Calculated properties

Task: estimate the PBEsol on HSE06 geometries result for Au_Si in 4H-carborundum (P6₃mc) (4H polytype, charge -2, spin 1/2, on the hexagonal site of Si, about Cs symmetry, nucleus: Si with 4 C at 1.80 to 1.91 Å, 3.07 Å from the atom with the most spin, mean of 2 alike) (remark: the isotropic part lacks core polarization).
Answer: A_iso(²⁹Si) -13.6 MHz and anisotropic ²⁹Si hyperfine constant b (A∥ = a + 2b) -0.60 MHz

Task: estimate the HSE06 result for W_Si in elemental silicon (Si) (charge -1, spin 1/2, about D2d symmetry, nucleus: Si with 4 Si at 2.35 to 2.36 Å, 3.87 Å from the atom with the most spin, mean of 4 alike) (remark: the isotropic part lacks core polarization).
Answer: A_iso(²⁹Si) -41.3 MHz and anisotropic ²⁹Si hyperfine constant b (A∥ = a + 2b) -2.15 MHz